Formula & Space group & Case & Functional & Remark & Result \\
\hline
HfSn3S5Se3 & R3m & - & HSE06 & - & computed smallest direct gap 1.133 eV; hole mass (harmonic mean over directions) 0.537 m_e \\
Hf2NiSn3 & R-3m & on the lattice of Hf2NiAl3 & r²SCAN & without LO-TO splitting & top optical phonon 401 cm-1 \\
Mo5PtAl2 & P-4m2 & cell parameters taken from Mo5CuAl2 & vdW-DF2 & - & density of states within about 0.2 eV of the Fermi level 0.760 states/eV per atom \\
Sc3RuGaAl2Ge2 & Amm2 & - & PBEsol & doubtful & electron-phonon coupling constant λ 0.197; electrons' mean free path at 300 K 8.363 nm \\
YVO4 & I41/amd & +1.5% shear strain between [001] and [100] & HSE06 & - & mean distance to the nearest neighbour 1.796 Å; shortest distance from Y to its first shell of neighbours 2.304 Å; longest distance from Y to its first shell of neighbours 2.444 Å \\
ordered CdSe0.6Te0.4 & R3m & +1.5% [0001] uniaxial strain & MACE-MPA-0 (machine-learned potential) & - & lowest optical phonon at the zone centre (negative if imaginary) 22.08 cm⁻¹ \\
Hf5Pd & P4/mmm & - & r²SCAN & - & density of states within about 0.2 eV of the Fermi level 0.945 states/eV per atom \\
MnPd3O6 & Cmmm & - & r²SCAN+rVV10 & - & computed band gap 0.00 eV \\
MgMnCo2 & P4/mmm & -2.25% biaxial strain in the (001) plane & HSE06 & doubtful: it relaxed to a cell whose proportions differ from the given one's by over 8% & computed band gap 0.00 eV \\
CrCu3 & Pm-3m & - & rVV10 & not the ground state & volume 13.0 Å³/atom \\
WMnFeAl & F-43m & - & SevenNet-0 (machine-learned potential) & - & energy of formation -0.30 eV/atom \\
KZn4P2As & P4/mmm & - & r²SCAN+rVV10 & doubtful: it includes the strain energy of another functional's geometry & energy of formation -0.35 eV/atom \\
CdZnSeTe & I212121 & - & CHGNet 0.3.0+D3(BJ) (machine-learned potential) & without LO-TO splitting & top optical phonon 182 cm-1 \\
Zn2SnTe4 & I-4 & - & r²SCAN+D3(BJ) & - & mean electron mass 0.34 m_e \\
CaTi2O4-type magnesium aluminum oxide & - & -0.5% [001] uniaxial strain & r²SCANh & - & computed band gap 7.14 eV \\
In4AlN5 & Imm2 & +1.2% uniaxial strain along [010] & PBEsol & - & energy relative to the unstrained cell 1.088 meV/atom; uniaxial stress, positive in tension 2.014 GPa \\
CaTiN2 & P4/nmm & cell parameters taken from CaHfN2 & DSH & - & computed band gap 2.65 eV \\
CoPdSi4 & R-3m & - & HSEsol+SOC & - & density of states within about 0.2 eV of the Fermi level 0.147 states/eV per atom \\
Lu5ScWO12 & P1 & - & r²SCAN & - & lowest optical phonon at the zone centre (negative if imaginary) 83.64 cm⁻¹; mean electronic relative permittivity 4.441; long-wavelength refractive index (mean over directions) 2.107 \\
MgPtIn & F-43m & - & LDA & - & lowest optical phonon at the zone centre (negative if imaginary) 148.4 cm⁻¹ \\
AuBiOSe & Cmme & cell parameters taken from AuBiOS & r²SCAN & - & density of states within about 0.2 eV of the Fermi level 0.028 states/eV per atom \\
Ti4NiPt3Ge4 & P-43m & - & PBEsol & - & mean electron mass 1.23 m_e \\
TaV3Pt4Al4 & P-43m & - & PBEsol & - & volume 16.9 Å³/atom \\
NiPt5Cu4Ga2 & C2/m & - & MACE-MPA-0 (machine-learned potential) & - & lowest optical phonon at the zone centre (negative if imaginary) 43.78 cm⁻¹ \\